With LAK + defect scattering theory, we obtain for a defect pair of O in an interstitial position and an Al monovacancy (O_i–V_Al) in hexagonal IrAl3 [P63/mmc] (V_Al on the 2b site) (remark: not checked against measurements; the lattice has imaginary phonons in one or more functionals; may not be converged with the cell's size; less reliable, as a host atom has left its site; may depend on the cell's size) an orientationally averaged specific residual resistivity (dilute limit) of 40.0 μΩ cm per at.%.

Calculations on an O atom (bonded to 1 H at 0.97 Å, 1 Ga at 1.85 Å and 1 Zn at 1.94 Å; bonded to the added H; 1.5 Å into the amorphous InGaZnO4 from the interface) at Sn on Ga's site with added H (charge +2; 2.0 Å into the amorphous InGaZnO4 from the interface) in a stack of a-Al2O3/a-InGaZnO4 stack with HSE06 ΔSCF (remark: atoms' shifts narrowly missed their lab check; one small model of the interface; includes a wider rearrangement of the stack) yield an O 1s XPS peak shift toward higher binding energy from the average position inside the amorphous InGaZnO4 before the defect is introduced of 1.92 eV.

With r2SCAN on HSE06 geometries, we obtain for a defect pair of As at the Si position and Ti at the Si position (As_Si–Ti_Si) in 4H-carborundum [P63mc] (4H polytype, charge 0, spin 1/2, on the hexagonal site of Si and the quasi-cubic site of Si, about Cs symmetry, nucleus: C with 2 Si at 1.86 Å, 1 As at 1.89 Å and 1 Ti at 2.13 Å, 2.13 Å from the atom with the most spin) (remark: in a test radical the isotropic part was over 25% off the all-electron value) an isotropic ¹³C hyperfine coupling constant of -10.3 MHz and a b(¹³C) (where A∥ = a + 2b) of 0.94 MHz.

With r2SCAN+rVV10//rev-vdW-DF2, we obtain for MoO2Br adsorbed on Si-terminated Mo3Si(110) precovered with 17.7 Si per nm² (1.35 nm² cell) (remark: the same calculation in rev-vdW-DF2 missed its lab check on clean surfaces; the surface itself rearranges; the search may have missed a lower arrangement of the layer; the clean surface was searched harder than the layer) a change in adsorption energy relative to the clean surface (positive = weaker binding) of 0.40 eV.

With PBEsol on HSE06 geometries, we obtain for a defect pair of Hf at the Si position and Zr at the Si position (Hf_Si–Zr_Si) in alpha-quartz silicon(IV) oxide (charge +1, spin 1/2, about C1 symmetry, nucleus: Si with 4 O at 1.59 to 1.63 Å, 3.53 Å from the atom with the most spin) a spin-up minus spin-down electron count in the atom's Voronoi cell of 0.000 electrons.

With r2SCAN with half a core hole, we obtain for an O atom (neighbours Ga at 1.95 Å (which has 6 O), Ga at 2.00 Å (5 O), Ga at 2.02 Å (5 O), In at 2.33 Å (6 O)) in amorphous oxide of In and Ga in the atomic ratio 1:1 (undefected host, quenched structure no. 5, broadening width 1 eV, energies corrected to reproduce the experimental peak in ZnO) (remark: not checked against measurements; a learned potential made the glass) a peak absorption cross section at the oxygen K edge (1st peak out of 2) of 1.17 Mb and a X-ray absorption cross-section σ at the 2nd of 2 O K-edge peaks of 1.18 Mb.

Calculations on the gas-phase ligand exchange MoOF4 + TiCl4 → MoOClF3 + TiCl3F with transition-state theory with Eckart tunneling on PW6B95-D3(BJ)//ωB97X-D3(BJ) (remark: not checked against measurements; part of the path wasn't followed, so the barrier may be higher) yield a log₁₀[k∞(100 °C)/(cm³ molec⁻¹ s⁻¹)] of -17.1, a log₁₀[k∞(200 °C)/(cm³ molec⁻¹ s⁻¹)] of -16.5, a log₁₀[k∞(300 °C)/(cm³ molec⁻¹ s⁻¹)] of -16.1 and a log₁₀[k∞(400 °C)/(cm³ molec⁻¹ s⁻¹)] of -15.8.

Calculations on [WCl(OH)4(H2O)]− in water (octahedral, spin multiplicity 3) with ωB97M-V/SMD//B3LYP-D4 with no outer waters yield a highest occupied orbital eigenvalue εH of -6.899 eV, a LUMO energy level (E_LUMO, potentially a diffuse state) of 0.693 eV, a ΔE_solv (continuum model) of -315.4 kJ/mol and a dipole moment about the center of mass of 7.64 D.